DFT results

* aluminum nitride (AlN): r²SCAN+rVV10 ΔH$_f$ -1.68 eV/atom; vs observed: formation enthalpy -318.4 kJ/mol (wurtzite, 300 K)
* MgV$_{13}$O$_{18}$ (P1, #1): r²SCAN+U ΔH$_f$ -2.37 eV/atom